Simulation summary

formula & symmetry & system & method & E_surf [J/m²] \\
\hline
LaAsS & No. 62 & (1 0 1) surface plane, top layer S (out of LaS), then La (out of LaS) and 2 As & DFT-r2SCAN & 0.88 \\
γ-trititanium pentaoxide & - & (1 3 2) surface plane, top layer Ti3O5, then Ti3O5 & DFT-r2SCAN & 1.47 \\
Sc5In2Te2 & No. 64 & (1 0 0) surface plane, top layer Te, then 2 Sc & DFT-r2SCAN & 0.52 \\
Zr6Zn5Ga & Immm & (011) surface, ending in half a plane of Zn over Zr, Zn, Zr, Zn, Zr and Ga & DFT-r2SCAN & 1.88 \\
disodium telluride & No. 225 & (1 1 1) surface plane, top layer Na, then Te & r2SCAN+rVV10 & 0.27 \\
potassium gadolinium double molybdate & No. 2 & (0 1 -1) surface plane, top layer O, then O and 2 O & DFT-r2SCAN & 0.42 \\
Sr2PtGe & P21/m & (10-1) surface, ending in Sr over Sr and PtGe & DFT-r2SCAN & 0.49 \\
epsilon-Fe2N-type tungsten semicarbide & - & (11-21) surface plane, top layer a half layer of C, then 3 W & DFT-r2SCAN & 2.49 \\
wurtzite zinc(II) sulfide & No. 186 & (21-30) surface plane, top layer ZnS, then ZnS & DFT-r2SCAN & 0.51 \\
CsErSiS4 & No. 19 & (0 1 0) surface plane, top layer a half layer of S, then S & r2SCAN+rVV10 & 0.36 \\
Cs2GeSe4 & C2/m & (110) surface, ending in Cs over Se & r2SCAN+rVV10 & 0.23 \\
Ca2Au & No. 62 & (1 0 0) surface plane, top layer Ca, then Ca & DFT-r2SCAN & 0.64 \\